Computed values

| compound | system | theory | remark | electronic energy of reaction [eV] | free energy change of the reaction at 200 °C, 1 bar of each gas [eV] | free energy change of the reaction at 300 °C, 1 bar of each gas [eV] | free energy change of the reaction at 400 °C, 1 bar of each gas [eV] |
|---|---|---|---|---|---|---|---|
| reaction Rh(EtCp)(cod)(g) + 15 (CH3)2NNH2(g) → Rh(s) + 15 CH3NCH2(g) + 15 HCN(g) + 51/2 H2(g) | cod: 1,5-cyclooctadiene | r2SCAN+rVV10//rev-vdW-DF2 | this method missed its lab check, putting depositions too far uphill | 33.02 | -2.09 | -7.86 | -13.70 |
| the reaction Ir(EtCp)(cod)(g) + 81/4 O2(g) → Ir(s) + 15 CO2(g) + 21/2 H2O(g) | cod: 1,5-cyclooctadiene | RPBE//rev-vdW-DF2 | this method missed its lab check, putting depositions too far uphill | -83.01 | -85.35 | -85.93 | -86.52 |
| the reaction 1/2 [RuCl4]2(g) + 2 [AlH(CH3)2]2(g) → Ru(s) + 4 Al(CH3)2Cl(g) + 2 H2(g) | - | r2SCAN+rVV10//rev-vdW-DF2 | this method missed its lab check, putting depositions too far uphill | -4.67 | -7.36 | -7.88 | -8.40 |
| reaction MoOCl4(g) + 2 H2(g) → Mo(s) + 1/2 O2(g) + 4 HCl(g) | - | RPBE//rev-vdW-DF2 | this method missed its lab check, putting depositions too far uphill | 3.04 | 1.96 | 1.73 | 1.52 |
| reaction Ni(CO)4(gas) + 2 SiH4(gas) ⟶ NiSi2(solid) + 4 CO(gas) + 4 H2(gas) | - | RPBE//rev-vdW-DF2 | this method missed its lab check, putting depositions too far uphill | 1.70 | -1.50 | -2.10 | -2.70 |
| overall reaction MoF6(g) + (7/4) Si2H6(g) = MoSi2(s) + (3/2) SiF4(g) + (21/4) H2(g) | - | optB88-vdW//rev-vdW-DF2 | this method missed its lab check, putting depositions too far uphill | -7.77 | -9.75 | -10.12 | -10.50 |